Computed values

## (110) Ga$_2$SnTe surface [I$\bar{4}$2d, no. 122], Ga$_2$SnTe termination above Ga$_2$SnTe
r2SCAN+rVV10 results
surface energy σ: 0.6 J/m²

## (20$\bar{1}$) C$_3$Hf$_2$Ta$_2$ surface [C2/m, no. 12], Hf termination above C
r²SCAN results
surface energy σ: 3.1 J/m²

## (110) AuLi$_3$ surface [Fm$\bar{3}$m, no. 225], AuLi3 termination above AuLi3
r²SCAN results
surface energy σ: 0.7 J/m²

## (0001) hexagonal perovskite Ba$_3$MgO$_9$Sb$_2$ surface, half a layer of Mg termination above BaO$_3$
r²SCAN results
surface energy σ: 1.2 J/m²

## Cs3SmP2S8 [P21/c], (100) surface, ending in Cs over S
r2SCAN+rVV10 results
surface energy σ: 0.2 J/m²

## Sc3PtAl3Ge2 [P-62m], (10-10) surface, ending in Sc over Ge
r²SCAN results
surface energy σ: 1.2 J/m²

## (0001) ilmenite nickel titanium oxide surface [R$\bar{3}$, no. 148], Ni termination above 3 O
r2SCAN+U results
surface energy σ: 1.2 J/m²

## (001) O$_{13}$Sc$_2$Te$_5$ surface [P$\bar{1}$, no. 2], Te (out of TeO) termination above O (out of TeO) and O
r2SCAN+rVV10 results
surface energy σ: 0.4 J/m²

## (100) NaNdO$_2$ surface [I4$_1$/amd, no. 141], NaNdO$_2$ termination above NaNdO$_2$
r²SCAN results
surface energy σ: 0.8 J/m²

## (0001) N$_2$SrZn$_2$ surface [P$\bar{3}$m1, no. 164], Zn termination above N
r²SCAN results
surface energy σ: 1.1 J/m²

## (011) Ba$_2$GaS$_5$Sb surface [Pnma, no. 62], BaS termination above SbS$_2$
r2SCAN+rVV10 results
surface energy σ: 0.4 J/m²

## (001) AuClTe$_2$ surface [Cmcm, no. 63], Te termination above AuCl
r2SCAN+rVV10 results
surface energy σ: 0.9 J/m²